First-principles data

Crystal; System; Method; Remark; Overall ESR hyperfine broadening from In, Ga and H nuclei (standard deviation σ) [mT]; Residual In, Ga and H hyperfine-induced ESR width without the dominant nucleus (SD of the full spectrum about its centre) [mT]; Normalized participation ratio of the spin density (~170-atom cell)
amorphous InGaZnO4 (cooled at 270 K/ps); "O vacancy holding one H (charge 0; as H on metal; the missing O was bonded to 1 In, 1 Ga and 1 Zn; nearest metals Zn at 1.7 Å, In at 2.1 Å, Ga at 2.5 Å, Zn at 3.2 Å and Zn at 3.5 Å)"; DFT-r2SCAN; "not checked against measurements; a learned potential made the glass; this form is never the stable one in HSE06"; 103.5; 11.4; 0.046